r2SCAN+U+rVV10 predicts that trigonal CaAgMoCl6 (P-31c, trigonal) has an other spins edge below the valence band top of 0.26 eV and an other spins edge above the conduction band bottom of 0.29 eV.
r2SCAN+U gives monoclinic K2NaCeCl6 (P2_1/c, monoclinic) an other spins edge below the valence band top of 2.29 eV and an other spins edge above the conduction band bottom of 0.84 eV.